DFT results

Q: What does r²SCAN give for cubic SrTiO3 (Pm-3m) with Ce/(Ce+Sr) = 6.25% (1.0×10²¹ cm⁻³) (neutral dopants in a periodic supercell, undoped r2SCAN lattice parameters, without SOC) (remark: not checked against measurements; forms that distort the whole host were lower)?
A: The mean energy of the second-lowest majority-spin Ce f level in the conduction band (above the valence band edge) is 3.82 eV, the bottom of the second-lowest majority-spin Ce f level in the conduction band (above the valence band edge) is 3.70 eV, the top of the second-lowest majority-spin Ce f level in the conduction band (above the valence band edge) is 4.00 eV, the filling of the second-lowest majority-spin Ce f level in the conduction band is 0.0 % and the share on Ce of the second-lowest majority-spin Ce f level in the conduction band is 61 %.